MgCNi3 (Pm-3m), neutral magnesium vacancy defect, supercell of 35 atoms by GGA-PBE (remark: doubtful) => density of states within about 0.4 eV of the Fermi level 0.723 states/eV per atom, spin polarisation near the Fermi level -3.39 %, net spin moment of the cell 2.003 μB
FeRb4SbCl12 (P4/mmm), neutral antimony self-interstitial, supercell of 36 atoms by GGA-PBEsol => density of states within about 0.4 eV of the Fermi level 0.168 states/eV per atom, spin polarisation near the Fermi level 12.48 %, net spin moment of the cell 9.534 μB, largest spin moment on one atom 3.861 μB